Calculated properties

Task: estimate the DFT-HSE06 result for Mg2PdAl(11-20) surface (P6_3/mmc, hexagonal) (10.9 Å thick layer).
Answer: electronic density of states near the Fermi level (within about 0.2 eV) 0.416 states/eV per atom

Q: What does r²SCAN+D3(BJ) give for substitutional Nb on the Cu site in Cu3N (Pm-3m, cubic) (1-in-24 replacement)?
A: The calculated energy gap between occupied and unoccupied states is 0.000 eV.

Task: estimate the DFT-HSE06 result for UCuPO (P4/nmm, tetragonal).
Answer: calculated energy gap 0.00 eV

Task: estimate the DFT-r2SCAN result for YSc2Ir3 (P4/mmm).
Answer: V/N 17.7 Å^3/atom

Task: estimate the DFT-PBEsol result for Pd3PtSi4 (Pm, monoclinic).
Answer: V/N 14.6 Å^3/atom

Task: estimate the SevenNet-l3i5 (machine-learned potential) result for CaTl2I4 (C2/m, monoclinic).
Answer: K0 14 GPa

Task: estimate the DFT-PBEsol result for a neutral Li interstitial in LaYBi2 (R-3m) (28-atom cell, from the pure elements).
Answer: defect formation enthalpy ΔHf -0.03 eV

Task: estimate the DFT (LDA) result for RhSn2(101) surface (I4/mcm, tetragonal) (8.5 Å thick layer).
Answer: work function φ 4.43 eV